According to r2SCAN+rVV10, wurtzite AlN with 12.5% Ca and 12.5% Ge on the cation sublattice (cell relaxed to zero stress, single Al₃₆Ca₆Ge₆N₄₈ SQS, all units switched together via the layered hexagonal phase) (remark: not checked against measurements) has a switching barrier of 270.9 meV per formula unit, an energy of the reversed state relative to the start, with the dopants left in place of -7.8 meV per formula unit and a spontaneous polarization (half the charge switched along c) of 128.3 μC/cm².
According to LDA, ZnO (wurtzite), Be content 25% of cation sites (cell relaxed to zero stress, single Zn₃₆Be₁₂O₄₈ SQS, all units switched together via the layered hexagonal phase) (remark: not checked against measurements) has a switching barrier of 196.9 meV per formula unit, an energy of the reversed state relative to the start, with the dopants left in place of -2.7 meV per formula unit and a spontaneous polarization (half the charge switched along c) of 95.5 μC/cm².
According to PBEsol, B4-type AlN with 8.33% of its cation sites occupied by La, columnar dopant ordering along the c axis (lowest unconstrained ferroelectric switching pathway identified for 48 f.u., Al₄₄La₄N₄₈ supercell, zero external stress) (remark: not checked against measurements) has a switching barrier of 75.2 meV per formula unit.
At the HSE06 on r2SCAN+rVV10 geometries level, polar orthorhombic ZrO₂ (space group 29) with cation-site Mg at 3.12% and compensating O vacancies on 1.56% of the O sublattice ((001) film, -3% biaxial strain, Zr₃₁MgO₆₃ SQS cell, homogeneous polarization switching via the tetragonal phase) (remark: not checked against measurements) shows a switching barrier of 32.4 meV per formula unit.
According to HSE06 on r2SCAN+rVV10 geometries, polar orthorhombic (Pca21) HfO2 with Mg on 3.12% of the cation sites and compensating vacancies on 1.56% of the O sites ((001) film at -2% biaxial strain, one quasi-random Hf31MgO63 cell, uniform polarization reversal with oxygen crossing the cation planes, through Pbcm) (remark: not checked against measurements) has a switching barrier of 157.5 meV per formula unit.
At the HSE06 on r2SCAN+rVV10 geometries level, polar orthorhombic (Pca21) Hf₀.₅Zr₀.₅O₂ with Ti on 6.25% of the cation sites (ε = +2% (biaxial), (111) film, Hf₁₅Zr₁₅Ti₂O₆₄ SQS supercell, uniform P reversal, spacer and polar layers trading places) (remark: not checked against measurements; may be too low, as this method's own top may lie elsewhere; another path to the same state is lower) shows a switching barrier of 11.1 meV per formula unit.
According to r2SCAN, wurtzite ZnO with 16.7% Na and 16.7% Al on the cation sublattice (cell relaxed to zero stress, single Zn₃₂Na₈Al₈O₄₈ SQS, all units switched together via the layered hexagonal phase) (remark: not checked against measurements) has a switching barrier of 78.0 meV per formula unit, an energy of the reversed state relative to the start, with the dopants left in place of -3.8 meV per formula unit and a spontaneous polarization (half the charge switched along c) of 82.2 μC/cm².
According to PBEsol, polar orthorhombic (Pca21) Hf0.5Zr0.5O2 with Sb on 6.25% of the cation sites and compensating vacancies on 1.56% of the O sites (stress-free, one quasi-random Hf15Zr15Sb2O63 cell, uniform polarization reversal through the tetragonal structure) (remark: not checked against measurements; the tetragonal structure is distorted) has a switching barrier of 52.3 meV per formula unit, an energy of the reversed state relative to the start, with the dopants left in place of 34.5 meV per formula unit and a spontaneous polarization (half the charge switched along c) of 46.8 μC/cm².
At the r2SCAN+rVV10 level, ZnO (wurtzite), Mg content 33.3% of cation sites ((0001)-oriented film at +2% biaxial strain, single Zn₃₂Mg₁₆O₄₈ special quasirandom structure, lowest unconstrained polarization-switching path found for 48 formula units) (remark: not checked against measurements) shows a switching barrier of 51.4 meV per formula unit.
At the r2SCAN+rVV10 level, polar orthorhombic HfO₂ (space group 29) with cation-site Ba at 3.12% and compensating O vacancies on 1.56% of the O sublattice (zero external stress, single Hf₃₁BaO₆₃ SQS cell, lowest-lying free (unconstrained) switching path found, 32-f.u. cell) (remark: not checked against measurements) shows a switching barrier of 55.4 meV per formula unit.
According to LDA, ZrO₂ in the polar orthorhombic Pca2_1 structure with Gd replacing 3.12% and Sc replacing 3.12% of the cations, charge-balanced by vacancies on 1.56% of the O sites (zero external stress, one special quasi-random Zr₃₀GdScO₆₃ cell, domain-wall-free switching with interchange of the spacer and polar layers) (remark: not checked against measurements) has a switching barrier of 32.9 meV per formula unit, an energy of the reversed state relative to the start, with the dopants left in place of 20.4 meV per formula unit and a spontaneous polarization (half the charge switched along c) of 50.8 μC/cm².
According to r2SCAN+rVV10, Al- and F-doped o-HfO₂ (Pca2₁), Al on 12.5% of cation sites and F on 6.25% of anion sites (zero external stress, single Hf₂₈Al₄O₆₀F₄ SQS cell, lowest-lying free (unconstrained) switching path found, 32-f.u. cell) (remark: not checked against measurements; a more distorted form of the stress-free polar phase is lower) has a switching barrier of 35.5 meV per formula unit.
According to HSE06 on r2SCAN+rVV10 geometries, polar orthorhombic (Pca21) ZrO2 with Sn on 3.12% of the cation sites (stress-free, one quasi-random Zr31SnO64 cell, uniform polarization reversal with oxygen crossing the cation planes, through Pbcm) (remark: not checked against measurements) has a switching barrier of 164.1 meV per formula unit.
At the r2SCAN level, polar orthorhombic Hf₀.₅Zr₀.₅O₂ (space group 29) with cation-site La at 6.25% and compensating O vacancies on 1.56% of the O sublattice ((111)-oriented film at +1% biaxial strain, single Hf₁₅Zr₁₅La₂O₆₃ special quasirandom structure, lowest unconstrained polarization-switching path found for 32 formula units) (remark: not checked against measurements; may be too low) shows a switching barrier of 29.1 meV per formula unit.
According to LDA, Al₀.₆₇Sc₀.₃₃N (wurtzite), B content 2.08% of cation sites (cell relaxed to zero stress, single Al₃₁Sc₁₆BN₄₈ SQS, all units switched together via the layered hexagonal phase) (remark: not checked against measurements) has a switching barrier of 58.8 meV per formula unit and an energy of the reversed state relative to the start, with the dopants left in place of 2.3 meV per formula unit.
At the r2SCAN level, GaN (wurtzite), Gd content 4.17% of cation sites (zero external stress, single Ga₄₆Gd₂N₄₈ SQS cell, lowest-lying free (unconstrained) switching path found, 48-f.u. cell) (remark: not checked against measurements) shows a switching barrier of 104.7 meV per formula unit.
According to r2SCAN, wurtzite Al0.67Sc0.33N with Lu on 8.33% of the cation sites (stress-free, one quasi-random Al28Sc16Lu4N48 cell, uniform polarization reversal through the layered hexagonal structure) (remark: not checked against measurements) has a switching barrier of 83.7 meV per formula unit, an energy of the reversed state relative to the start, with the dopants left in place of 3.3 meV per formula unit and a spontaneous polarization (half the charge switched along c) of 103.2 μC/cm².
According to PBEsol, Ga₀.₇₅Sc₀.₂₅N (wurtzite), In content 8.33% of cation sites (cell relaxed to zero stress, single Ga₃₂Sc₁₂In₄N₄₈ SQS, all units switched together via the layered hexagonal phase) (remark: not checked against measurements) has a switching barrier of 241.9 meV per formula unit, an energy of the reversed state relative to the start, with the dopants left in place of 5.1 meV per formula unit and a spontaneous polarization (half the charge switched along c) of 119.6 μC/cm².
According to r2SCAN+rVV10, wurtzite AlN with 4.17% Mg and 4.17% Si on the cation sublattice (zero external stress, single Al₄₄Mg₂Si₂N₄₈ SQS cell, lowest-lying free (unconstrained) switching path found, 48-f.u. cell) (remark: not checked against measurements) has a switching barrier of 91.5 meV per formula unit.
At the RPA@r2SCAN on r2SCAN+rVV10 geometries level, polar orthorhombic (Pca21) ZrO2 ((001) film at +1% biaxial strain, uniform polarization reversal with the polar and spacer layers swapping roles) (remark: not checked against measurements) shows a switching barrier of 48.3 meV per formula unit.
According to r2SCAN+rVV10, polar orthorhombic (Pca21) ZrO₂ with Ce on 6.25% of the cation sites (ε = +3% (biaxial), (111) film, Zr₃₀Ce₂O₆₄ SQS supercell, uniform P reversal, spacer and polar layers trading places) (remark: not checked against measurements) has a switching barrier of 8.6 meV per formula unit, an energy of the reversed state relative to the start, with the dopants left in place of 0.0 meV per formula unit, a spontaneous polarization (half the charge switched along c) of 39.9 μC/cm² and a spontaneous polarization (normal to the film) of 22.4 μC/cm².
According to HSE06 on r2SCAN+rVV10 geometries, polar orthorhombic ZrO₂ (space group 29) with cation-site Sm at 6.25% and compensating O vacancies on 1.56% of the O sublattice (zero external stress, single Zr₃₀Sm₂O₆₃ SQS cell, concerted ferroelectric switching by O migration across the cation layers via Pbcm) (remark: not checked against measurements) has a switching barrier of 157.4 meV per formula unit.
At the LDA level, polar orthorhombic ZrO₂ (space group Pca2_1) with 3.12% of the cations replaced by Sc and 3.12% by Nb (zero external stress, single Zr₃₀ScNbO₆₄ SQS cell, lowest-lying free (unconstrained) switching path found, 32-f.u. cell) (remark: not checked against measurements) shows a switching barrier of 32.7 meV per formula unit.
At the r2SCAN level, polar orthorhombic ZrO₂ (space group Pca2_1) with 6.25% of the cations replaced by In and 6.25% by Nb (zero external stress, single Zr₂₈In₂Nb₂O₆₄ SQS cell, concerted ferroelectric switching by O migration across the cation layers via Pbcm) (remark: not checked against measurements) shows a switching barrier of 135.4 meV per formula unit, an energy of the reversed state relative to the start, with the dopants left in place of 1.4 meV per formula unit and a spontaneous polarization (half the charge switched along c) of 68.5 μC/cm².
According to LDA, polar orthorhombic ZrO₂ (space group 29) with cation-site Ba at 3.12% and compensating O vacancies on 1.56% of the O sublattice (ε = +1% (biaxial), (001) film, Zr₃₁BaO₆₃ SQS supercell, uniform P reversal, spacer and polar layers trading places) (remark: not checked against measurements) has a switching barrier of 41.6 meV per formula unit, an energy of the reversed state relative to the start, with the dopants left in place of 25.7 meV per formula unit and a spontaneous polarization (half the charge switched along c) of 48.6 μC/cm².
At the PBEsol level, HfO₂ in the polar orthorhombic Pca2_1 structure with Gd replacing 12.5% and Ti replacing 6.25% of the cations, charge-balanced by vacancies on 3.12% of the O sites (zero external stress, single Hf₂₆Gd₄Ti₂O₆₂ SQS cell, concerted ferroelectric switching by O migration across the cation layers via Pbcm) (remark: not checked against measurements; the polar phase is strongly distorted) shows a switching barrier of 149.3 meV per formula unit, an energy of the reversed state relative to the start, with the dopants left in place of 38.7 meV per formula unit and a spontaneous polarization (half the charge switched along c) of 70.0 μC/cm².
According to LDA, polar orthorhombic HfO₂ (space group 29) with cation-site Al at 6.25% and compensating O vacancies on 1.56% of the O sublattice ((111) film, +1% biaxial strain, Hf₃₀Al₂O₆₃ SQS cell, homogeneous polarization switching via the tetragonal phase) (remark: not checked against measurements; the tetragonal structure is distorted) has a switching barrier of 61.0 meV per formula unit, an energy of the reversed state relative to the start, with the dopants left in place of 40.6 meV per formula unit and a spontaneous polarization (half the charge switched along c) of 46.6 μC/cm².
At the PBEsol level, polar orthorhombic HfO₂ (space group 29) with cation-site Sr at 3.12% and compensating O vacancies on 1.56% of the O sublattice (ε = -1% (biaxial), (001) film, Hf₃₁SrO₆₃ SQS supercell, uniform P reversal, spacer and polar layers trading places) (remark: not checked against measurements) shows a switching barrier of 77.7 meV per formula unit, an energy of the reversed state relative to the start, with the dopants left in place of 24.2 meV per formula unit and a spontaneous polarization (half the charge switched along c) of 52.8 μC/cm².
According to HSE06 on r2SCAN+rVV10 geometries, polar orthorhombic ZrO₂ (space group Pca2_1) with 6.25% of the cations replaced by Y and 6.25% by Nb ((001)-oriented film at -2% biaxial strain, single Zr₂₈Y₂Nb₂O₆₄ special quasirandom structure, lowest unconstrained polarization-switching path found for 32 formula units) (remark: not checked against measurements; the path passes a structure below both polar states) has a switching barrier of 32.4 meV per formula unit.
At the PBEsol level, orthorhombic (oIII, Pca2_1) HfO₂ with 6.25% of its oxygen sites left vacant without charge compensation (polarization flipped uniformly in a stress-free Hf₃₂O₆₀ cell, polar layers and nonpolar spacers trading roles) (remark: not checked against measurements) shows a switching barrier of 70.8 meV per formula unit, an energy of the reversed state relative to the start, with the dopants left in place of 20.3 meV per formula unit and a spontaneous polarization (half the charge switched along c) of 55.6 μC/cm².
According to PBEsol, wurtzite Al0.75Sc0.25N with La on 8.33% of the cation sites ((0001) film at +2% biaxial strain, one quasi-random Al32Sc12La4N48 cell, uniform polarization reversal through the layered hexagonal structure) (remark: not checked against measurements) has a switching barrier of 183.8 meV per formula unit, an energy of the reversed state relative to the start, with the dopants left in place of 22.4 meV per formula unit and a spontaneous polarization (half the charge switched along c) of 96.3 μC/cm².
At the r2SCAN level, Hf₀.₅Zr₀.₅O₂ in the polar orthorhombic Pca2_1 structure with Gd replacing 6.25% and Ge replacing 3.12% of the cations, charge-balanced by vacancies on 1.56% of the O sites (zero external stress, single Zr₁₅Hf₁₄Gd₂GeO₆₃ SQS cell, lowest-lying free (unconstrained) switching path found, 32-f.u. cell) (remark: not checked against measurements) shows a switching barrier of 28.8 meV per formula unit.